Task: estimate the r2SCAN result for Eu2 O2 S1 (space group P-3m1, No. 164).
Answer: 450 nm reflectance 13 %, 550 nm reflectance 9 %, 633 nm reflectance 12 % and 650 nm reflectance 13 %

Q: What does HSE06 give for double perovskite Ba2MgReO6?
A: The calculated bandgap is 1.16 eV.

Task: estimate the r2SCAN result for Pd12 Sc3 Zn1 (space group P4/mmm, No. 123).
Answer: colour parameter L* 81, a* -4, b* coordinate in CIELAB colour space -8 and colour coordinate C* (CIELAB) 9

Q: What does r2SCAN give for O11 Sr6 Ta2 (space group P1, No. 1)?
A: The VB1–VB2 splitting is 0.00 eV.

Task: estimate the HSE06 result for Cs1 I4 Na2 Rb1 (space group P2/m, No. 10).
Answer: calculated min. direct gap 4.65 eV, calculated energy gap including spin-orbit interaction 4.31 eV and calculated minimum direct band gap with spin-orbit coupling 4.31 eV

Task: estimate the r2SCAN result for O1 Sc3 Zn1 (space group Cmcm, No. 63).
Answer: partial DOS of Sc 3d states at E_F per eV and Sc atom 0.61, partial DOS of Zn 3d states at E_F per eV and Zn atom 0.012 and partial DOS of O 2p states at E_F per eV and O atom 0.014

Task: estimate the r²SCAN shifted to the HSE06 gap result for Ag1 Bi1 O5 Se1 (space group C2/c, No. 15).
Answer: refractive index along the b axis at 589 nm 2.13, refractive index (589 nm, nearly ⊥ bc plane) 2.16 and n(589 nm) at 4° from c 2.76

Q: What does r2SCAN give for LaCu5Ga2 (space group Immm)?
A: The EFG V_zz (La) is -11.3 ×10²¹ V/m², the asymmetry parameter of the electric field gradient at La is 0.03, the La quadrupolar coupling constant C_Q (absolute value) is 56.1 MHz, the highest ν_NQR(La) is 12.0 MHz, the EFG V_zz (Ga) is -5.46 ×10²¹ V/m² and the asymmetry parameter of the electric field gradient at Ga is 0.07.